Computed values

When SnZr₂GeTe₂ (P4̄m2, No. 115) is calculated with r2SCAN, the formation energy per atom is -0.83 eV/atom.
When Cr₂MnAsO₈ (Cmmm, No. 65) is calculated with r2SCAN+U, the formation energy per atom is -1.89 eV/atom.
When RbThTe2Cl (P21/m) is calculated with r2SCAN+rVV10, the formation energy per atom is -1.75 eV/atom.
We ran r2SCAN on PtVSi (P6₃/mmc, No. 194) and found that its formation energy per atom is -0.69 eV/atom.
When FrAlCr2O8 (P-3m1) is calculated with r2SCAN+U, the formation energy per atom is -2.15 eV/atom.
When Zn₅Mn (Cm, No. 8) is calculated with r2SCAN, the formation energy per atom is -0.04 eV/atom.
We ran r2SCAN on MnAu6Al (I4/mmm) and found that its formation energy per atom is -0.22 eV/atom.
When ZnZr₃ (Pmma, No. 51) is calculated with r2SCAN, the formation energy per atom is -0.10 eV/atom.
We ran r2SCAN on AlAg₃ (I4/mmm, No. 139) and found that its formation energy per atom is -0.03 eV/atom.
When ZnMo2O4 (P-1) is calculated with r2SCAN+U, the formation energy per atom is -1.76 eV/atom.
We ran r2SCAN on Pd6Ag2BAs (R-3) and found that its formation energy per atom is -0.21 eV/atom.
We ran r2SCAN on Cu₄BaO₄ (P4/nbm, No. 125) and found that its formation energy per atom is -1.11 eV/atom.
When Ti₈C₃As₂N₃ (P3̄m1, No. 164) is calculated with r2SCAN, the formation energy per atom is -1.32 eV/atom.
We ran r2SCAN on AuPt₂B (R3̄m, No. 166) and found that its formation energy per atom is -0.15 eV/atom.
When YHfGe (I4/mmm) is calculated with r2SCAN, the formation energy per atom is -0.72 eV/atom.
We ran r2SCAN+U on NpSr₂O₅ (C2/c, No. 15) and found that its formation energy per atom is -3.26 eV/atom.
When BaTeO₄ (Pbcn, No. 60) is calculated with r2SCAN, the formation energy per atom is -1.95 eV/atom.
We ran r2SCAN on Pd₂AgS₄ (Fd3̄m, No. 227) and found that its formation energy per atom is -0.25 eV/atom.
We ran r2SCAN on Ca₄GeAs (P4/mmm, No. 123) and found that its formation energy per atom is -0.92 eV/atom.
When CsCuInP6O18 (P-1) is calculated with r2SCAN+U, the formation energy per atom is -2.31 eV/atom.
We ran r2SCAN on hcp Zn and found that its formation energy per atom is 0.00 eV/atom.
When BiInPt (F4̄3m, No. 216) is calculated with r2SCAN, the formation energy per atom is -0.36 eV/atom.
We ran r2SCAN+U on Ba₂Cu₃CmO₆ (P4/mmm, No. 123) and found that its formation energy per atom is -2.12 eV/atom.
We ran r2SCAN+U on MoInO₄ (C2/c, No. 15) and found that its formation energy per atom is -1.93 eV/atom.